Calculated properties

Cs$_{3}$Y$_{2}$PuTe$_{6}$ (space group C2/m, No. 12); r2SCAN+rVV10; Pu spin moment magnitude (with SOC) 4.80 Bohr magnetons; net spin magnetisation including spin-orbit coupling 4.87 μB per formula unit
Ce$_{2}$NpN$_{2}$Se$_{2}$ (space group C2/m, No. 12); DFT (r2SCAN); Ce spin moment magnitude (with SOC) 0.90 Bohr magnetons; Np spin moment magnitude (with SOC) 2.33 Bohr magnetons; net spin magnetisation including spin-orbit coupling 4.85 μB per formula unit
Pa$_{3}$NpN$_{7}$ (space group Cmcm, No. 63); DFT (r2SCAN); Np spin moment magnitude (with SOC) 0.94 Bohr magnetons; net spin magnetisation including spin-orbit coupling 0.92 μB per formula unit
CaCo2SbN (space group Cmcm); DFT (r2SCAN); Co spin moment magnitude (with SOC) 1.08 Bohr magnetons
SrMnPtO$_{6}$ (space group P312, No. 149); DFT (r2SCAN); Mn spin moment magnitude (with SOC) 2.28 Bohr magnetons; Pt spin moment magnitude (with SOC) 0.45 Bohr magnetons
Sr$_{2}$CrPaS$_{6}$ (space group P2$_{1}$/c, No. 14); DFT (r2SCAN); Cr spin moment magnitude (with SOC) 2.71 Bohr magnetons
Co$_{3}$RhIr$_{12}$ (space group P4/mmm, No. 123); DFT (r2SCAN); Co spin moment magnitude (with SOC) 2.00 Bohr magnetons
K$_{2}$ReI$_{4}$Cl$_{2}$ (space group C2/m, No. 12); r2SCAN+rVV10; Re spin moment magnitude (with SOC) 1.76 Bohr magnetons